Crystal  System  Functional  Result
polar o-Hf0.5Zr0.5O2 co-doped on the cation sublattice with Mg (6.25%) and Ta (12.5%)  unstressed, disorder represented by a single Hf13Zr13Ta4Mg2O64 quasirandom cell  r²SCAN+rVV10  average Bader charge per Ta atom 3.03 e; average Bader charge per Hf atom 2.73 e; average Bader charge per Zr atom 2.69 e; average Bader charge per Mg atom 1.78 e; average Bader charge per O atom -1.35 e
polar o-Hf0.5Zr0.5O2 co-doped on the cation sublattice with Sr (3.12%) and Ta (6.25%)  unstressed, disorder represented by a single Zr15Hf14Ta2SrO64 quasirandom cell  r²SCAN+rVV10  average Bader charge per Ta atom 3.04 e; average Bader charge per Hf atom 2.73 e; average Bader charge per Zr atom 2.69 e; average Bader charge per Sr atom 1.59 e; average Bader charge per O atom -1.35 e